We ran DFT-HSE06 on PbReF6 (space group R-3) (remark: doubtful) and found that its hole eff. mass (directional harmonic avg.) is 4.086 m_e.
We ran r2SCAN+SOC on RbK₂PS₄ (space group I4̄2m) and found that its hole eff. mass (directional harmonic avg.) is 2.002 m_e.
When Be₅Se₂Te₃ (space group I4̄m2) is calculated with MGGAC, the hole eff. mass (directional harmonic avg.) is 0.393 m_e.
We ran TASK on Sn₂HfGeO₈ (space group Immm) and found that its hole eff. mass (directional harmonic avg.) is 1.595 m_e.
We ran r2SCAN+rVV10 on Ga₂In₃P₄As (space group Imm2) and found that its hole eff. mass (directional harmonic avg.) is 0.178 m_e.
When AlNaH₄ (space group Cmcm) is calculated with DFT-PBEsol (remark: doubtful), the hole eff. mass (directional harmonic avg.) is 1.307 m_e.
When Sc₂CuLiS₄ (space group I4̄2m) is calculated with mBJ (remark: doubtful), the hole eff. mass (directional harmonic avg.) is 3.715 m_e.
When YInNb2O8 (space group P2) is calculated with DFT-r2SCAN, the hole eff. mass (directional harmonic avg.) is 1.837 m_e.
We ran DFT (LDA) on Ba2ZrPtO6 (space group Fm-3m) (remark: doubtful) and found that its hole eff. mass (directional harmonic avg.) is 1.777 m_e.
We ran DFT-PBEsol on AgGaC4P2N2 (space group Cmm2) and found that its hole eff. mass (directional harmonic avg.) is 1.934 m_e.
We ran DFT-HSE06 on Al₃InAs₂Sb₂ (space group Pm) and found that its hole eff. mass (directional harmonic avg.) is 0.224 m_e.
When CsNaH2I4 (space group I422) is calculated with DFT-r2SCAN, the hole eff. mass (directional harmonic avg.) is 0.865 m_e.
When TlSrO₆I (space group P312) is calculated with r2SCAN+D3(BJ)-ATM (remark: doubtful), the hole eff. mass (directional harmonic avg.) is 5.643 m_e.
When Ra2SrWO6 (space group C2/m) is calculated with DFT-PBEsol (remark: doubtful), the hole eff. mass (directional harmonic avg.) is 3.653 m_e.
We ran r2SCAN+rVV10 on Zr₂SnS₂Se₄ (space group C2) (remark: doubtful: the gap is so narrow that the bands may be inverted) and found that its hole eff. mass (directional harmonic avg.) is 0.631 m_e.
When HfSnSSe₃ (space group P3m1) is calculated with BEEF-vdW, the hole eff. mass (directional harmonic avg.) is 0.289 m_e.
When Zn₃CdMgTe₅ (space group Imm2) is calculated with HLE17, the hole eff. mass (directional harmonic avg.) is 0.347 m_e.
We ran r2SCAN+D3(BJ) on Ba₃GeS₂O₃ (space group R3m) and found that its hole eff. mass (directional harmonic avg.) is 0.822 m_e.
We ran DFT-r2SCAN on AgNaTe (space group Cmme) (remark: doubtful: it relaxed to a cell whose proportions differ from the given one's by over 8%) and found that its hole eff. mass (directional harmonic avg.) is 0.859 m_e, its G_Hill is 4.42 GPa, its E_Hill is 12.14 GPa, its isotropic Poisson ratio (VRH) is 0.375 and its polycrystalline longitudinal sound velocity is 2.240 km/s.
We ran DFT-r2SCAN on AuFr₄Br₃ (space group Cmmm) and found that its hole eff. mass (directional harmonic avg.) is 1.722 m_e.
We ran DFT-PBEsol on PbPt₄Ti₄Si₃ (space group I4̄2m) and found that its hole eff. mass (directional harmonic avg.) is 0.716 m_e, its G_Hill is 67.33 GPa, its E_Hill is 178.0 GPa, its elastic tensor component C11 is 229.7 GPa and its elastic tensor component C12 is 133.1 GPa.
When Zn₂CdMg₂O₅ (space group R3̄m) is calculated with DFT-PBEsol, the hole eff. mass (directional harmonic avg.) is 1.183 m_e, the G_Hill is 75.07 GPa, the E_Hill is 195.7 GPa, the elastic tensor component C11 is 275.5 GPa and the elastic tensor component C12 is 112.9 GPa.
When Ba₅SeS₃Te (space group Cm) is calculated with r2SCAN+D4 (remark: doubtful), the hole eff. mass (directional harmonic avg.) is 0.593 m_e.
We ran DFT-r2SCAN on Sc₂CS (space group R3m) (remark: doubtful) and found that its hole eff. mass (directional harmonic avg.) is 0.583 m_e.